{"formula": "a shorted capacitor of tetragonal (P42/nmc) ZrO2 (100) between O-ended RuO2(100) electrodes", "case": "8 cation planes thick, clamped to the polar phase's lattice, pseudocubic indices, fourfold axis in the plane along the polar phase's long axis, rutile RuO2 strained to fit the film, single domain, at the narrower of its two interfaces", "xc": "r²SCAN+rVV10", "remark": "not checked against measurements; an electrode reconstructed; an interface reacted; the film reconstructed here", "areal density of contacts from the film's O to the electrode's Ru [per nm²]": 8.8, "shortest length of contacts from the film's O to the electrode's Ru [Å]": 1.89, "mean length of contacts from the film's O to the electrode's Ru [Å]": 1.96, "areal density of contacts from the film's Zr to the electrode's O [per nm²]": 11.3, "shortest length of contacts from the film's Zr to the electrode's O [Å]": 2.00, "mean length of contacts from the film's Zr to the electrode's O [Å]": 2.24}